formula	space group	method	result
WOF3	Immm	r2SCAN+rVV10	average volume per atom 12.2 Å^3/atom
monoclinic Sr2EuSnS4	P2/m, monoclinic	r²SCAN	net magnetic moment μ 0.88 μB per atom